Calculated properties

orthorhombic Ba2HgSb2(100) in Cmc2_1, #36, film thickness 7.3 Å by r2SCAN -> theoretical band gap 0.83 eV
W2Mo3S2Se8, Al_Mo (site 3 of 3) in a sheet, site fraction 1/6 by HSE06 (remark: doubtful) -> net spin moment of the cell 1 μB